Crystal  Case  Functional  Remark  Fermi level, counted upwards from the conduction band minimum, at which the ion takes two electrons and parts into a neutral O vacancy and a distant ion (charge +1) [eV]
substitutional Cl at the O site in low-density amorphous InGaZnO4 (ρ = 5.24 g/cm³)  in place of an O atom that was bonded to two Ga (1.86, 1.90 Å) and two Zn (2.03, 2.27 Å)  r²SCAN  a learned potential made the glass; not checked against measurements; one site in one model; it settled at another place or with other bonds; includes a lasting rearrangement of the glass  0.68